Relaxed structures from a DFT study of these cases:
- an O vacancy with added 2 H near the interface of SiO2 on the polar faces of 4H-SiC (model 3)
- an O vacancy near the interface of SiO2 on the polar faces of 4H-SiC (model 3)

They can include metastable forms and reference structures, such as a clean host or a free molecule. Learned potentials proposed many of the starting structures, and made any amorphous part.

A periodic cell (C91H10O61Si119, charge +1, net moment 1 μB), relaxed in HSE06:
281
Lattice="11.0972 0 0 -0.4268 11.089 0 -0.2774 0.1456 26.3739" pbc="T T T"
C 4.114 4.499 0.618
C 3.281 7.483 0.587
C 8.037 0.792 0.674
C 5.034 1.526 0.716
C 10.138 3.011 0.739
C 7.129 3.767 0.671
C 5.51 9.648 0.684
C 0.046 0.054 0.752
C 1.966 2.182 0.762
C 1.161 5.217 0.761
C 9.303 5.964 0.79
C 6.319 6.711 0.768
C 0.341 8.168 0.802
C 8.522 8.98 0.821
C 2.416 10.41 0.834
Si 9.78 1.262 1.28
Si 6.743 2.029 1.316
Si 3.721 2.752 1.251
Si 8.851 4.239 1.317
Si 5.849 4.982 1.308
Si 2.87 5.742 1.279
Si 5.019 7.94 1.302
Si 4.192 10.884 1.291
Si 0.736 3.494 1.352
Si -0.098 6.451 1.375
Si 8.038 7.202 1.351
Si 2.039 8.656 1.376
Si 10.24 9.444 1.414
Si 7.183 10.183 1.367
Si 1.634 0.541 1.627
C 9.748 1.267 3.207
C 6.747 2.015 3.208
C 3.742 2.754 3.179
C 0.766 3.489 3.244
C 8.871 4.227 3.218
C 5.875 4.971 3.202
C 2.903 5.723 3.191
C 8.036 7.206 3.238
C 5.028 7.933 3.204
C 7.186 10.155 3.244
C 4.187 10.88 3.206
C -0.08 6.448 3.259
C 2.061 8.657 3.266
C 10.197 9.417 3.292
C 1.635 0.534 3.419
Si 6.323 0.289 3.85
Si 8.46 2.499 3.841
Si 5.458 3.246 3.827
Si 2.479 3.991 3.837
Si 7.596 5.464 3.84
Si 4.604 6.207 3.837
Si 6.745 8.423 3.85
Si 3.367 1.039 3.89
Si 0.331 1.782 3.912
Si 10.583 4.724 3.864
Si 1.63 6.934 3.874
Si 9.747 7.685 3.881
Si 3.765 9.16 3.864
Si 0.791 9.875 3.946
Si 8.9 10.643 3.875
C 6.336 0.28 5.748
C 8.47 2.495 5.746
C 5.477 3.238 5.733
C 2.495 3.981 5.745
C 7.611 5.456 5.741
C 4.62 6.2 5.738
C 6.757 8.414 5.748
C 3.365 1.029 5.778
C 0.353 1.769 5.796
C 10.603 4.719 5.764
C 1.643 6.933 5.77
C 9.753 7.676 5.774
C 3.774 9.159 5.761
C 0.795 9.884 5.821
C 8.902 10.632 5.772
Si 1.649 0.535 6.402
Si 9.747 1.268 6.391
Si 6.761 2.004 6.36
Si 3.778 2.753 6.376
Si 0.791 3.493 6.39
Si 8.897 4.223 6.365
Si 5.901 4.965 6.354
Si 2.92 5.702 6.377
Si -0.062 6.443 6.391
Si 8.043 7.18 6.367
Si 5.051 7.921 6.369
Si 2.077 8.652 6.405
Si 10.178 9.395 6.406
Si 7.193 10.135 6.374
Si 4.21 10.879 6.386
C 5.908 4.96 8.247
C 1.658 0.53 8.3
C 9.765 1.257 8.277
C 6.773 1.995 8.255
C 3.782 2.744 8.267
C 0.805 3.484 8.288
C 8.915 4.218 8.257
C 2.924 5.697 8.273
C -0.048 6.442 8.289
C 8.059 7.175 8.254
C 5.058 7.915 8.259
C 2.082 8.651 8.295
C 10.19 9.389 8.297
C 7.206 10.125 8.27
C 4.215 10.874 8.275
Si 8.063 0.763 8.888
Si 5.062 1.516 8.892
Si 2.089 2.258 8.924
Si 10.194 2.979 8.894
Si 7.202 3.729 8.854
Si 4.197 4.464 8.887
Si 1.224 5.204 8.919
Si 9.341 5.946 8.89
Si 6.353 6.69 8.862
Si 3.357 7.414 8.908
Si 0.378 8.165 8.931
Si 8.487 8.888 8.91
Si 5.496 9.637 8.885
Si 2.513 10.376 8.908
Si -0.478 11.113 8.912
C 7.207 3.735 10.728
C 6.365 6.695 10.739
C 8.082 0.754 10.787
C 5.072 1.516 10.794
C 2.103 2.256 10.849
C 10.204 2.962 10.795
C 4.189 4.461 10.781
C 1.223 5.193 10.834
C 9.361 5.938 10.785
C 3.359 7.403 10.812
C 0.394 8.167 10.849
C 8.502 8.87 10.821
C 5.506 9.632 10.774
C 2.529 10.371 10.806
C -0.459 11.1 10.813
Si 6.801 2.015 11.348
Si 5.91 4.976 11.301
Si 1.68 0.513 11.406
Si 9.793 1.237 11.425
Si 0.792 3.467 11.448
Si 8.915 4.207 11.358
Si 8.067 7.127 11.428
Si 5.078 7.901 11.379
Si 7.219 10.112 11.391
Si 4.24 10.868 11.394
Si 3.824 2.757 11.478
Si 2.923 5.683 11.454
Si -0.04 6.44 11.45
Si 2.115 8.653 11.459
Si 10.196 9.386 11.47
C 5.872 5.003 13.11
C 6.835 2.012 13.196
C 8.925 4.192 13.212
C 1.722 0.507 13.299
C 5.084 7.883 13.255
C 7.215 10.094 13.27
C 4.273 10.869 13.283
C 9.84 1.196 13.376
C 0.774 3.46 13.408
C 2.909 5.681 13.394
C -0.017 6.445 13.355
C 8.069 7.072 13.354
C 2.155 8.669 13.39
C 10.199 9.389 13.41
C 3.866 2.767 13.479
Si 6.402 0.316 13.798
Si 8.541 2.472 13.836
Si 6.798 8.332 13.837
Si 3.454 0.992 13.916
Si 0.456 1.693 13.891
Si 5.714 3.342 13.922
Si 10.542 4.748 13.914
Si 7.539 5.262 13.894
Si 4.653 6.163 13.862
Si 0.842 9.876 13.937
Si 2.488 3.96 14.024
Si 1.676 6.965 14.017
Si 9.76 7.633 13.985
Si 3.921 9.15 13.965
Si 8.865 10.593 13.998
C 6.848 4.117 15.315
O 6.481 0.506 15.413
O 10.176 4.961 15.507
O 4.699 6.061 15.498
H 9.751 7.659 15.466
O 6.766 8.24 15.461
O 3.385 0.765 15.556
O 4.293 9.156 15.599
O 0.928 10.045 15.59
O 8.542 10.696 15.633
O 2.177 3.892 15.673
O 1.683 7.172 15.658
O 0.967 1.516 15.838
H 7.536 3.463 15.856
H 6.289 4.644 16.066
Si 2.07 0.205 16.295
Si 5.632 8.771 16.485
Si 7.189 11.122 16.458
Si 1.367 2.938 16.712
Si 10.465 4.918 17.084
Si 4.622 6.171 17.104
Si 1.745 6.849 17.242
O -0.066 3.401 17.296
O 6.413 9.948 17.282
O 7.937 1.258 17.442
O 5.267 7.595 17.52
O 0.6 5.801 17.563
O 3.115 6.114 17.607
H 2.26 2.527 17.789
O 5.346 4.933 17.818
O 1.971 11.046 17.829
O 9.266 5.506 17.987
O 1.571 8.014 18.351
Si 7.553 1.756 18.917
O 6.943 3.252 18.939
Si 5.616 4.146 19.2
Si 9.468 6.284 19.43
O 10.338 7.666 19.428
Si 2.277 10.691 19.408
O 6.455 0.78 19.604
O 4.361 3.201 19.599
Si 0.72 8.272 19.731
O 3.616 9.766 19.678
O 8.926 1.692 19.772
O 7.991 6.707 19.902
O 0.954 9.882 19.916
O 2.865 1.046 20.126
O 10.237 5.173 20.337
O 5.861 5.242 20.358
O 5.653 7.901 20.389
Si 6.607 6.631 20.732
Si 3.739 2.26 20.775
Si 4.566 9.037 20.826
Si 6.186 0.661 21.207
O 1.185 7.622 21.151
Si 8.984 1.688 21.385
O 4.949 1.607 21.62
O 5.413 10.215 21.55
O 2.852 3.153 21.767
Si 10.245 4.516 21.816
O 7.52 1.222 21.929
O 9.386 3.159 21.866
O 3.587 8.309 21.869
O 10.053 0.639 21.976
O 2.736 5.79 22.075
O 7.002 6.54 22.304
Si 2.351 7.356 22.258
O 0.615 4.268 22.415
Si 2.216 4.359 22.627
O 9.472 5.559 22.739
O 8.797 9.62 23.275
Si 8.104 6.055 23.383
Si 9.501 11.067 23.44
O 2.012 7.641 23.85
O -0.124 11.098 24.104
O 2.618 4.272 24.206
O 8.607 7.273 24.295
O 7.549 4.993 24.43
Si 8.074 8.758 24.435
O 8.997 0.808 24.451
O 6.469 8.687 24.525
O 5.175 4.016 24.641
O 7.187 2.464 24.661
O 3.977 9.102 24.677
O 5.916 11.151 24.689
O 4.073 6.395 24.753
Si 3.175 7.731 25.04
Si 3.867 4.818 25.117
Si 7.579 1.011 25.194
Si 6.689 3.876 25.189
Si 5.379 9.702 25.202
Si 0.831 0.41 25.57
O 1.381 1.975 25.734
O 8.578 9.407 25.814
O 1.746 10.558 25.799
H 4.759 1.656 25.992
H 9.903 3.175 26.016
H 0.834 5.351 26.037
H 6.063 6.855 26.047
H 9.057 6.133 26.073
H 0.063 8.325 26.08

A periodic cell (C91H10O61Si119, charge +1, net moment 1 μB), relaxed in HSE06:
281
Lattice="11.0972 0 0 -0.4268 11.089 0 -0.2774 0.1456 26.3739" pbc="T T T"
C 4.109 4.505 0.619
C 3.271 7.49 0.589
C 8.028 0.797 0.675
C 5.024 1.532 0.712
C 10.127 3.018 0.737
C 7.122 3.772 0.675
C 5.502 9.654 0.684
C 0.036 0.06 0.753
C 1.955 2.188 0.758
C 1.151 5.225 0.756
C 9.292 5.972 0.791
C 6.308 6.716 0.767
C 0.331 8.176 0.799
C 8.51 8.986 0.819
C 2.407 10.417 0.836
Si 3.711 2.758 1.246
Si 9.77 1.269 1.278
Si 6.733 2.034 1.313
Si 0.725 3.501 1.346
Si 8.842 4.247 1.318
Si 5.84 4.988 1.308
Si 2.86 5.748 1.275
Si 8.027 7.209 1.349
Si 5.008 7.947 1.302
Si 4.183 10.89 1.287
Si -0.109 6.459 1.371
Si 2.028 8.663 1.375
Si 10.229 9.451 1.41
Si 7.173 10.189 1.367
Si 1.623 0.548 1.626
C 9.733 1.276 3.205
C 6.732 2.023 3.205
C 3.727 2.762 3.174
C 0.751 3.498 3.239
C 8.856 4.237 3.217
C 5.861 4.981 3.2
C 2.888 5.732 3.187
C 8.02 7.216 3.236
C 5.013 7.942 3.202
C 7.17 10.164 3.242
C 4.173 10.889 3.203
C -0.095 6.458 3.256
C 2.045 8.666 3.264
C 10.182 9.426 3.289
C 1.619 0.544 3.418
Si 6.307 0.298 3.846
Si 8.444 2.509 3.836
Si 5.442 3.255 3.821
Si 2.464 4.001 3.831
Si 7.58 5.474 3.836
Si 4.589 6.216 3.832
Si 6.729 8.433 3.846
Si 3.351 1.048 3.885
Si 0.315 1.792 3.907
Si 10.568 4.734 3.859
Si 1.614 6.944 3.87
Si 9.731 7.695 3.876
Si 3.749 9.17 3.86
Si 0.774 9.885 3.942
Si 8.885 10.653 3.871
C 6.315 0.291 5.744
C 8.449 2.507 5.74
C 5.456 3.25 5.726
C 2.475 3.993 5.739
C 7.59 5.469 5.736
C 4.6 6.212 5.733
C 6.736 8.425 5.744
C 3.344 1.04 5.774
C 0.332 1.782 5.791
C 10.583 4.732 5.758
C 1.622 6.945 5.765
C 9.733 7.688 5.769
C 3.754 9.171 5.758
C 0.775 9.896 5.817
C 8.882 10.644 5.767
Si 5.88 4.977 6.347
Si 1.628 0.547 6.395
Si 9.725 1.28 6.383
Si 6.738 2.017 6.351
Si 3.757 2.766 6.369
Si 0.77 3.507 6.382
Si 8.876 4.237 6.356
Si 2.9 5.715 6.369
Si -0.083 6.457 6.384
Si 8.023 7.193 6.361
Si 5.029 7.933 6.363
Si 2.056 8.664 6.401
Si 10.157 9.407 6.4
Si 7.171 10.146 6.367
Si 4.188 10.891 6.381
C 6.744 2.01 8.244
C 8.889 4.235 8.246
C 5.883 4.974 8.24
C 8.036 7.19 8.249
C 1.633 0.544 8.294
C 9.738 1.271 8.27
C 3.757 2.758 8.259
C 0.78 3.5 8.28
C 2.899 5.713 8.264
C -0.073 6.459 8.282
C 5.031 7.928 8.252
C 2.057 8.665 8.292
C 10.166 9.405 8.292
C 7.179 10.137 8.263
C 4.189 10.889 8.271
Si 7.177 3.741 8.842
Si 8.03 0.777 8.873
Si 5.035 1.531 8.886
Si 2.064 2.273 8.911
Si 10.165 2.997 8.878
Si 4.17 4.478 8.878
Si 1.199 5.224 8.907
Si 9.316 5.962 8.883
Si 6.328 6.706 8.852
Si 3.331 7.428 8.904
Si 0.352 8.181 8.928
Si 8.462 8.904 8.904
Si 5.469 9.65 8.878
Si 2.487 10.39 8.902
Si -0.505 11.127 8.902
C 7.181 3.746 10.714
C 6.337 6.713 10.726
C 8.037 0.769 10.768
C 5.04 1.532 10.789
C 2.072 2.274 10.836
C 10.17 2.983 10.777
C 4.158 4.476 10.768
C 1.196 5.221 10.819
C 9.334 5.956 10.779
C 3.328 7.418 10.809
C 0.365 8.188 10.847
C 8.476 8.891 10.816
C 5.474 9.645 10.765
C 2.498 10.387 10.804
C -0.493 11.121 10.807
Si 6.763 2.032 11.346
Si 5.883 4.988 11.273
Si 1.65 0.53 11.39
Si 9.739 1.255 11.381
Si 0.763 3.5 11.406
Si 8.883 4.229 11.352
Si -0.069 6.462 11.449
Si 8.039 7.147 11.417
Si 5.048 7.914 11.373
Si 7.184 10.126 11.382
Si 4.212 10.882 11.393
Si 3.792 2.774 11.472
Si 2.896 5.697 11.455
Si 2.085 8.669 11.463
Si 10.171 9.406 11.474
C 5.847 5.013 13.073
C 6.794 2.029 13.199
C 8.891 4.216 13.208
C 5.053 7.891 13.247
C 1.677 0.539 13.31
C 9.75 1.23 13.329
C 8.041 7.098 13.337
C 7.179 10.11 13.257
C 4.237 10.881 13.276
C 0.734 3.5 13.369
C 2.878 5.685 13.398
C -0.045 6.47 13.354
C 2.123 8.691 13.39
C 10.176 9.419 13.42
C 3.826 2.783 13.464
Si 0.36 1.74 13.658
Si 6.365 0.328 13.799
Si 4.632 6.163 13.846
Si 6.765 8.349 13.824
Si 3.425 1.012 13.925
Si 8.471 2.523 13.873
Si 5.658 3.364 13.902
Si 10.504 4.777 13.911
Si 7.501 5.301 13.871
Si 2.447 3.954 14.041
Si 1.657 6.982 14.018
Si 9.73 7.658 13.984
Si 3.891 9.159 13.965
Si 0.82 9.905 13.979
Si 8.827 10.611 13.984
C 6.771 4.176 15.24
H 8.546 2.488 15.346
O 6.458 0.508 15.413
O 6.749 8.244 15.444
O 3.411 0.76 15.543
O 10.161 4.968 15.505
O 4.749 6.007 15.469
H 9.714 7.672 15.464
O 4.272 9.135 15.596
O 0.978 10.066 15.616
O 8.51 10.705 15.613
O 2.129 3.825 15.669
O 1.703 7.181 15.656
O 1.086 1.441 16.298
H 6.951 4.023 16.294
Si 2.153 0.189 16.391
Si 5.611 8.742 16.48
Si 7.159 11.102 16.459
Si 1.409 2.951 16.869
Si 10.473 4.924 17.084
Si 4.667 6.099 17.075
Si 1.792 6.823 17.234
O -0.082 3.419 17.325
O 6.383 9.925 17.275
O 7.924 1.21 17.464
O 0.611 5.816 17.541
O 3.147 6.036 17.549
O 5.277 7.541 17.498
O 5.393 4.867 17.795
O 2.237 10.917 17.853
H 2.332 2.912 18
O 9.286 5.531 17.996
O 1.667 7.968 18.369
Si 7.571 1.712 18.942
O 6.98 3.216 18.951
Si 5.659 4.119 19.201
Si 9.525 6.296 19.437
O 10.408 7.67 19.426
Si 2.387 10.647 19.447
O 4.414 3.182 19.64
O 6.479 0.745 19.65
Si 0.797 8.256 19.73
O 8.954 1.652 19.779
O 3.705 9.724 19.768
O 8.06 6.724 19.938
O 1.033 9.862 19.913
O 2.93 1.012 20.155
O 5.919 5.238 20.329
O 10.291 5.186 20.345
O 5.729 7.893 20.426
Si 6.668 6.612 20.744
Si 3.787 2.233 20.806
Si 4.646 9.006 20.907
O 1.255 7.611 21.154
Si 6.227 0.638 21.258
Si 9.017 1.686 21.389
O 5.483 10.192 21.635
O 4.987 1.581 21.669
O 2.89 3.123 21.793
O 9.408 3.167 21.844
Si 10.284 4.513 21.816
O 3.67 8.254 21.936
O 10.086 0.645 21.991
O 7.561 1.228 21.957
O 2.77 5.762 22.093
O 7.039 6.486 22.318
Si 2.398 7.329 22.275
O 0.648 4.236 22.418
Si 2.245 4.332 22.638
O 9.527 5.55 22.763
O 8.773 9.631 23.275
Si 8.15 6.036 23.398
Si 9.499 11.067 23.448
O 2.014 7.628 23.856
O -0.128 11.075 24.114
O 2.634 4.258 24.223
O 8.624 7.279 24.293
Si 8.065 8.755 24.434
O 9.006 0.819 24.462
O 7.608 4.978 24.457
O 6.459 8.668 24.531
O 5.198 4.051 24.637
O 7.17 2.458 24.666
O 3.968 9.11 24.686
O 5.928 11.139 24.686
O 4.075 6.404 24.764
Si 3.171 7.736 25.046
Si 3.877 4.826 25.121
Si 7.58 1.01 25.195
Si 6.703 3.881 25.193
Si 5.378 9.698 25.201
Si 0.823 0.41 25.572
O 1.369 1.978 25.732
O 8.562 9.415 25.812
O 1.741 10.563 25.803
H 4.751 1.662 25.987
H 9.889 3.184 26.014
H 0.824 5.359 26.033
H 6.051 6.861 26.047
H 9.045 6.139 26.075
H 0.053 8.333 26.077

A periodic cell (C91H10O61Si119), relaxed in HSE06:
281
Lattice="11.0972 0 0 -0.4268 11.089 0 -0.2774 0.1456 26.3739" pbc="T T T"
C 4.113 4.495 0.61
C 3.269 7.484 0.591
C 8.028 0.789 0.679
C 5.024 1.527 0.708
C 10.125 3.014 0.738
C 7.129 3.766 0.681
C 5.502 9.646 0.685
C 0.033 0.055 0.756
C 1.952 2.183 0.755
C 1.148 5.221 0.753
C 9.291 5.969 0.797
C 6.307 6.711 0.768
C 0.329 8.174 0.799
C 8.508 8.98 0.821
C 2.406 10.413 0.837
Si 3.708 2.751 1.245
Si 9.767 1.265 1.284
Si 6.732 2.029 1.316
Si 0.722 3.498 1.347
Si 8.843 4.244 1.327
Si 5.841 4.982 1.308
Si 2.86 5.741 1.271
Si 5.005 7.941 1.307
Si 4.182 10.885 1.289
Si -0.11 6.457 1.375
Si 8.024 7.205 1.355
Si 2.025 8.659 1.378
Si 10.225 9.447 1.415
Si 7.171 10.183 1.373
Si 1.621 0.545 1.629
C 9.727 1.276 3.205
C 6.725 2.022 3.203
C 3.719 2.761 3.17
C 0.744 3.498 3.236
C 8.851 4.237 3.22
C 5.855 4.98 3.197
C 2.882 5.731 3.181
C 8.013 7.216 3.237
C 5.005 7.941 3.202
C 7.163 10.162 3.244
C 4.165 10.888 3.202
C -0.101 6.459 3.257
C 2.038 8.666 3.264
C 10.175 9.426 3.29
C 1.612 0.543 3.418
Si 6.299 0.298 3.849
Si 8.437 2.509 3.84
Si 5.434 3.255 3.822
Si 2.456 4.002 3.832
Si 7.573 5.474 3.84
Si 4.58 6.215 3.834
Si 3.342 1.048 3.89
Si 0.308 1.793 3.911
Si 10.562 4.736 3.864
Si 1.608 6.944 3.873
Si 9.724 7.696 3.883
Si 6.72 8.432 3.851
Si 3.74 9.169 3.864
Si 0.766 9.886 3.949
Si 8.877 10.653 3.877
C 6.301 0.293 5.741
C 8.437 2.511 5.737
C 5.442 3.255 5.721
C 2.462 4 5.734
C 7.578 5.474 5.734
C 4.586 6.216 5.729
C 6.721 8.428 5.743
C 3.33 1.045 5.774
C 0.321 1.787 5.789
C 10.573 4.739 5.756
C 1.612 6.95 5.764
C 9.721 7.695 5.772
C 3.74 9.173 5.757
C 0.762 9.901 5.821
C 8.869 10.647 5.766
Si 5.866 4.983 6.348
Si 1.612 0.553 6.408
Si 9.714 1.284 6.386
Si 6.724 2.021 6.35
Si 3.742 2.773 6.371
Si 0.758 3.514 6.388
Si 8.865 4.242 6.358
Si 2.888 5.72 6.377
Si -0.094 6.464 6.389
Si 8.008 7.199 6.366
Si 5.015 7.936 6.371
Si 2.043 8.669 6.41
Si 10.144 9.415 6.413
Si 7.157 10.149 6.371
Si 4.173 10.893 6.384
C 6.723 2.017 8.232
C 8.876 4.246 8.238
C 5.864 4.984 8.233
C 8.016 7.202 8.247
C 1.608 0.555 8.301
C 9.72 1.28 8.259
C 3.735 2.771 8.252
C 0.765 3.512 8.275
C 2.885 5.722 8.266
C -0.086 6.473 8.278
C 5.013 7.933 8.257
C 2.039 8.674 8.297
C 10.148 9.42 8.301
C 7.16 10.141 8.257
C 4.165 10.891 8.264
Si 7.158 3.752 8.831
Si 10.991 0.059 8.933
Si 8.014 0.782 8.864
Si 5.006 1.535 8.871
Si 2.043 2.284 8.924
Si 10.152 3.002 8.879
Si 4.155 4.487 8.887
Si 1.184 5.236 8.916
Si 9.302 5.979 8.876
Si 6.311 6.711 8.863
Si 3.31 7.437 8.92
Si 0.333 8.196 8.941
Si 8.445 8.914 8.916
Si 5.448 9.657 8.882
Si 2.461 10.402 8.916
C 8.012 0.772 10.735
C 7.164 3.755 10.69
C 6.321 6.715 10.738
C -0.112 0.069 10.842
C 4.997 1.534 10.753
C 2.047 2.291 10.833
C 10.156 2.993 10.759
C 4.147 4.488 10.778
C 1.179 5.238 10.817
C 9.321 5.984 10.756
C 3.303 7.431 10.826
C 8.457 8.904 10.825
C 5.447 9.651 10.765
C 2.459 10.407 10.808
C 0.341 8.213 10.855
Si 6.726 2.022 11.274
Si 8.882 4.248 11.298
Si 5.877 4.986 11.296
Si 1.61 0.561 11.439
Si 9.675 1.299 11.441
Si 0.742 3.514 11.434
Si 8.026 7.158 11.426
Si 5.028 7.919 11.383
Si 7.16 10.14 11.379
Si 4.175 10.892 11.389
Si 3.765 2.778 11.47
Si 2.876 5.703 11.474
Si -0.083 6.482 11.45
Si 2.056 8.696 11.483
Si 10.15 9.438 11.502
C 6.721 2.002 13.082
C 8.909 4.26 13.114
C 5.859 4.992 13.11
C 1.62 0.585 13.314
C 0.715 3.526 13.331
C 8.032 7.109 13.349
C 5.037 7.887 13.255
C 7.149 10.116 13.252
C 4.199 10.886 13.273
C 9.621 1.316 13.377
C 3.802 2.784 13.448
C 2.873 5.684 13.43
C -0.058 6.499 13.358
C 2.091 8.72 13.415
C 10.154 9.465 13.452
Si 6.333 0.339 13.763
Si 8.284 2.665 13.847
Si 6.75 8.358 13.826
Si 3.365 1.024 13.917
Si 0.266 1.792 13.901
Si 5.655 3.307 13.875
Si 10.51 4.779 13.872
Si 7.541 5.269 13.863
Si 4.641 6.146 13.853
Si 1.648 6.999 14.02
Si 9.719 7.69 13.994
Si 3.865 9.164 13.956
Si 0.806 9.984 14.03
Si 8.784 10.668 13.989
Si 2.407 3.924 14.053
C 7.167 3.74 15.087
O 6.467 0.564 15.377
H 0.192 1.757 15.363
O 6.729 8.266 15.45
O 3.408 0.824 15.539
O 10.146 4.929 15.478
O 4.87 5.95 15.464
H 9.706 7.676 15.475
O 4.244 9.133 15.588
O 8.477 10.69 15.626
O 2.137 3.677 15.681
O 1.721 7.195 15.661
O 0.98 10.206 15.673
H 7.17 3.736 16.171
Si 7.126 11.11 16.44
Si 2.321 0.164 16.538
Si 5.576 8.749 16.474
Si 10.491 4.872 17.046
O 1.484 1.399 17.139
Si 1.506 3.014 17.068
Si 4.73 6.067 17.058
Si 1.841 6.758 17.211
O -0.08 3.371 17.311
O 6.317 9.957 17.261
O 7.922 1.204 17.456
O 0.642 5.764 17.488
O 3.196 5.951 17.476
O 5.267 7.536 17.493
O 5.489 4.858 17.791
O 2.629 10.579 17.799
O 9.338 5.503 17.998
H 2.319 3.527 18.164
O 1.762 7.855 18.393
Si 7.61 1.673 18.946
O 7.046 3.185 18.984
Si 5.729 4.098 19.193
Si 9.609 6.258 19.43
O 10.489 7.634 19.432
Si 2.545 10.543 19.41
O 4.487 3.156 19.628
O 6.529 0.697 19.668
Si 0.886 8.214 19.718
O 8.996 1.604 19.779
O 1.141 9.822 19.848
O 3.815 9.635 19.881
O 3.035 0.954 20.046
O 8.154 6.674 19.972
O 5.98 5.209 20.333
O 10.381 5.157 20.351
O 5.85 7.859 20.487
Si 3.84 2.177 20.754
Si 6.76 6.554 20.767
Si 4.758 8.941 21
O 1.348 7.611 21.161
Si 6.274 0.599 21.275
Si 9.049 1.673 21.386
O 5.009 1.518 21.66
O 2.928 3.062 21.743
O 5.583 10.153 21.706
O 9.433 3.16 21.833
Si 10.348 4.482 21.816
O 10.108 0.633 22.006
O 7.592 1.234 21.967
O 3.791 8.155 22.017
O 2.8 5.709 22.091
O 7.112 6.395 22.342
Si 2.464 7.284 22.289
O 0.7 4.156 22.42
Si 2.299 4.263 22.615
O 9.626 5.534 22.783
O 8.763 9.621 23.279
Si 8.238 5.991 23.418
Si 9.499 11.052 23.457
O 2.028 7.601 23.854
O -0.129 11.047 24.125
O 2.701 4.192 24.198
O 8.656 7.265 24.299
Si 8.067 8.732 24.436
O 9.013 0.815 24.47
O 7.728 4.918 24.482
O 6.461 8.631 24.538
O 5.261 4.108 24.624
O 7.146 2.432 24.674
O 3.97 9.101 24.693
O 5.948 11.108 24.684
O 4.073 6.396 24.767
Si 3.906 4.815 25.114
Si 3.172 7.726 25.053
Si 7.584 0.992 25.201
Si 6.745 3.875 25.202
Si 5.386 9.675 25.206
Si 0.819 0.401 25.578
O 1.361 1.971 25.729
O 8.553 9.406 25.811
O 1.74 10.559 25.804
H 4.753 1.655 25.985
H 9.883 3.182 26.015
H 0.816 5.358 26.029
H 6.049 6.858 26.048
H 9.043 6.134 26.082
H 0.049 8.331 26.077
